Computed values

* NiAs-type FeS (space group P63/mmc): r²SCAN+rVV10 maximum local moment m_max 3.23 μ_B, magnetisation μ0M 0.00 T, min(E_non-FM) − EFM -348.5 meV per magnetic atom [experiment: ordered moment = 4 μB (NiAs type, for Fe)]
* monoclinic Zr4PtSi4 (space group P21/c, monoclinic), (30-2) face: r²SCAN work function Φ 3.57 eV
* hexagonal MnFeB (space group P63mc, hexagonal), (10-12) face, no spin: PBEsol specific surface energy 3.61 J m-2
* Li2AuBi (space group Pnma): r²SCAN+D4 shear modulus of elasticity 21 GPa, Young's modulus 54 GPa
* monoclinic RuSF2 (space group P21, monoclinic): r²SCAN+rVV10 density 5.11 g/cm³, formation energy with respect to competing phases 32 meV/atom, atomization energy per atom 4.35 eV atom⁻¹
* orthorhombic TaFe2As3 (space group Pmn21, orthorhombic): r²SCAN+rVV10 maximum local moment m_max 2.37 μ_B, magnetisation μ0M 0.09 T, magnitude of the spin polarisation of the Fermi-level density of states 12 %, min(E_non-FM) − EFM -119 meV per magnetic atom
* rhombohedral BaLaCoRuO6 (space group R3, rhombohedral): r²SCAN+U volume 12.7 A^3/atom
* tetragonal Ta2RuAu (space group P4/nmm, tetragonal): r²SCAN density 16.34 g/cm³
* tetragonal MnSi (manganese monosilicide) (space group P4/mmm, tetragonal): PBEsol+DMFT at 600 K with a fixed double counting, paramagnetic band gap of the paramagnetic state from DMFT 0.0 eV, maximum root-mean-square z component of the instantaneous local moment in DMFT 2.43 μ_B, largest long-time local moment (z component, paramagnetic DMFT) 1.70 μ_B [experiment: MnSi (P213): band gap = 0 eV (a metal, no gap)]
* orthorhombic CrRuP (space group Pnma, orthorhombic): r²SCAN maximum local moment m_max 3.01 μ_B, magnetisation μ0M 0.00 T, min(E_non-FM) − EFM -265 meV per magnetic atom
* HfAgSn2 (space group C2): r²SCAN ΔHf -0.16 eV atom⁻¹
* tetragonal In2TeSe2 (space group I41md, tetragonal): G₀W₀@r²SCAN (with r²SCAN's spin-orbit coupling added) theoretical minimum direct band gap (G0W0+SOC) 2.48 eV, theoretical minimum direct gap minus fundamental gap from G0W0 with spin-orbit coupling 0.00 eV